GGA-PBEsol predicts that CrCo2Ge (space group P4/mmm) (at p = 2 GPa) has a net magnetic moment of 1.00 μB/atom. r2SCAN+rVV10 gives ReTe2Cl12 (space group P-1) (-1.2% uniaxial strain along [001]) a net magnetic moment of 0.20 μB/atom. rVV10+U+SOC gives Ho2CN2O2 (space group P-3m1) a net magnetic moment of 1.11 μB/atom. HSE06 hybrid DFT predicts that Na2IrF6 (space group P-31m) (+1% biaxial strain in the (0001) plane) has a net magnetic moment of 0.11 μB/atom. HISS gives Fe7InN2 (space group Fm-3m) (-0.75% equibiaxial strain in (001)) a net magnetic moment of 1.74 μB/atom. r2SCAN+D3(BJ) predicts that C12H8Br2CuN4 (space group P-1) has a net magnetic moment of 0.04 μB/atom. HSEsol predicts that ErNiSb (space group F-43m) (on the lattice of ErNiBi) has a net magnetic moment of 1.00 μB/atom. GGA-PBEsol gives HoKSe2 (space group R-3m) a net magnetic moment of 1.00 μB/atom. PBEsol+SOC predicts that MgMnCu2N (space group P4/mmm) has a net magnetic moment of 0.00 μB/atom. LDA (VWN) predicts that Ta5Fe4Cu (space group P4/mmm) has a net magnetic moment of 0.33 μB/atom. v2-sregTM gives La2YMn4Sn4 (space group Immm) (at p = 6 GPa) (remark: not the ground state) a net magnetic moment of 1.38 μB/atom. WC gives LuCo2As2 (space group I4/mmm) a net magnetic moment of 0.27 μB/atom. GGA-PBEsol predicts that FeAg3F7 (space group Cmmm) has a net magnetic moment of 0.36 μB/atom. HSE06 hybrid DFT predicts that hexagonal tricobalt nitride (-1% equibiaxial strain in (11-20)) has a net magnetic moment of 1.00 μB/atom. EV93 gives Fe2BC (space group P-6m2) (on the lattice of Ru2BC) a net magnetic moment of 0.44 μB/atom. GGA-PBEsol predicts that Mn5Zn (space group Cmmm) has a net magnetic moment of 0.48 μB/atom.